* ordered GaTe0.5Se0.5 (space group No. 160), +3% biaxial strain in the (0001) plane: HSE06+D3 volume 29.0 Å³/atom